First-principles data

ωB97X-D3(BJ) predicts that the TS for gas-phase protolytic ligand exchange between NbBr5 and CH3CH(CH3)OH forming Nb(CH3CH(CH3)O)Br4 with release of HBr (singlet reaction channel) has a H-Br distance (forming bond) of 1.57 Å and a H-Br Mayer bond order (forming bond) of 0.66.
ωB97X-D3(BJ) gives the encounter complex in the gas-phase protolytic reaction of WBr2F3 with HF yielding WBrF4 and HBr (doublet state) a H-Br distance (bond that the reaction forms) of 2.48 Å and a H-Br Mayer bond order (bond that the reaction forms) of 0.07.
ωB97X-D3(BJ) predicts that the transition state of the gas-phase protolysis MoBr4 + CH3CH(CH3)OH → Mo(CH3CH(CH3)O)Br3 + HBr (triplet path) has a H-Br distance (forming bond) of 1.56 Å and a H-Br Mayer bond order (forming bond) of 0.69.
ωB97X-D3(BJ) gives the transition state for the gas-phase protolysis reaction MoO2Br2 + CH3SH → MoO2(CH3S)Br + HBr (singlet reaction channel) a H-Br distance (forming bond) of 1.56 Å and a H-Br Mayer bond order (forming bond) of 0.65.
ωB97X-D3(BJ) gives the pre-reactive complex in the gas-phase reaction of MoBr4 with (CH3)3CNH2 forming Mo((CH3)3CNH)Br3 and HBr (S = 1) a H-Br distance (bond that the reaction forms) of 2.69 Å and a H-Br Mayer bond order (bond that the reaction forms) of 0.00.
ωB97X-D3(BJ) gives the encounter complex in the gas-phase protolytic reaction of MoBr4 with HCOOH yielding Mo(HCOO)Br3 and HBr (S = 1) a H-Br distance (bond that the reaction forms) of 2.33 Å and a H-Br Mayer bond order (bond that the reaction forms) of 0.10.
ωB97X-D3(BJ) gives the transition state for the gas-phase protolysis reaction BBr(OH)2 + H2O → B(OH)3 + HBr (singlet reaction channel) a H-Br distance (forming bond) of 1.95 Å and a H-Br Mayer bond order (forming bond) of 0.32.